Calculated properties

formula	space group	system	functional	E_form [eV]
Ta2V3Sn	#194	neutral H_i, vs. pure elements, 36 atoms/cell	PET-OMat-S (machine-learned potential)	-0.49